Calculated properties

Crystal, Case, Method, Remark, Result
Ga2O3 in the amorphous state, "O atom (bonded to 3 Ga at 1.87 to 1.92 Å), defect-free, quenched sample 2", DFT (r2SCAN), such values missed their lab check; a learned potential made the glass, C_Q(¹⁷O) 5.84 MHz; electric field gradient asymmetry parameter 0.20
low-density a-InGaZnO4 model with ρ = 5.24 g·cm⁻³, "O atom (bonded to 1 In, 1 Ga and 1 Zn; 3.35 Å from the defect) at interstitial H (charge -1; as H on metal; nearest metals Zn at 1.7 Å, Zn at 1.8 Å, Zn at 2.9 Å, In at 3.0 Å and Ga at 3.6 Å)", LAK on r2SCAN geometries, such values missed their lab check; a learned potential made the glass; usually not the lowest form at this charge; includes a lasting rearrangement of the glass, C_Q(¹⁷O) 4.59 MHz
amorphous In-Zn oxide (In:Zn = 1:2), "O atom (bonded to 2 In and 2 Zn; 3.41 Å from the defect) at an O vacancy (charge +2; the missing O was bonded to 4 In; nearest metals In at 2.1 Å, In at 2.2 Å, In at 2.4 Å, In at 2.8 Å and Zn at 3.0 Å)", LAK on r2SCAN geometries, such values missed their lab check; a learned potential made the glass; includes a lasting rearrangement of the glass, C_Q(¹⁷O) 2.19 MHz
amorphous In-Zn-O with In:Zn = 1:3, "O atom (bonded to 1 In and 3 Zn at 1.91 to 2.15 Å), defect-free, quenched sample 2", LAK on r2SCAN geometries, "such values missed their lab check; a learned potential made the glass; the sign means little, as η is near 1", C_Q(¹⁷O) 1.54 MHz
amorphous 3:2:1 indium-gallium-zinc oxide, "O atom (bonded to 2 In, 1 Ga and 1 Zn; 2.59 Å from the defect) at an O vacancy holding one H (charge -1; as H on metal; the missing O was bonded to 2 In and 1 Zn; nearest metals In at 2.0 Å, Zn at 2.3 Å, In at 2.5 Å, Ga at 2.8 Å and Ga at 3.4 Å)", LAK on r2SCAN geometries, "such values missed their lab check; a learned potential made the glass; it may ionize in a larger cell; metals trap two of the electrons, and in HSE06 such forms are almost never as stable as charge +1", C_Q(¹⁷O) -3.30 MHz
amorphous In-Ga-O with In:Ga = 3:1, "O atom (bonded to 3 Ga; 3.57 Å from the defect) at interstitial H (charge -1; as H on metal; nearest metals In at 1.8 Å, In at 1.9 Å, Ga at 2.8 Å, Ga at 3.0 Å and Ga at 3.7 Å)", HSE06 on r2SCAN geometries, such values missed their lab check; a learned potential made the glass; usually not the lowest form at this charge, C_Q(¹⁷O) 3.80 MHz
amorphous 1:3:6 indium-gallium-zinc oxide, "O atom (bonded to 2 In and 2 Zn; 3.80 Å from the defect) at interstitial H (charge +1; as a hydroxyl; nearest metals Zn at 2.4 Å, Zn at 2.5 Å, Zn at 2.7 Å, Ga at 2.9 Å and In at 2.9 Å)", HSE06 on r2SCAN geometries, such values missed their lab check; a learned potential made the glass, C_Q(¹⁷O) -2.14 MHz
amorphous 1:1:2 indium-gallium-zinc oxide, "O atom (bonded to 2 In and 2 Zn at 1.91 to 2.20 Å), defect-free, quenched sample 3", HSE06 on r2SCAN geometries, "such values missed their lab check; a learned potential made the glass; the sign means little, as η is near 1", C_Q(¹⁷O) -1.82 MHz